First-principles data

r²SCAN+rVV10 gives Fr₂SiCl₆ [Fm3̄m] a mean atomic volume of 30 Å³ per atom.
r²SCAN+D4 gives actinium oxyiodide [P4/nmm] a mean atomic volume of 28 Å³ per atom.
LDA predicts that RhLaGe [Pnma] has a mean atomic volume of 19 Å³ per atom.
r²SCAN+rVV10 predicts that ZrSeS [P3m1] has a mean atomic volume of 24 Å³ per atom.